Calculated properties

[r2SCAN+rVV10] hydroxylated α-cristobalite SiO2(101) (single silanols, 4.9 OH/nm²), band of the rock of CH3 bonded to Si (the 3rd highest in wavenumber of 3 such; one mode per cell) at the reacting site before the step O-SiMe3* + InMe3 → O-InMe2* + SiMe4 (earlier: SiMe3(NMe2) binds at O-H and loses NMe2 as HNMe2), 1.6 nm² surface cell (remark: such values missed their lab check in r2SCAN+rVV10; less sure, as it couples to atoms that were held): harmonic vibrational frequency = 665 1/cm, harmonic wavenumber with deuterium substituted for hydrogen = 501 1/cm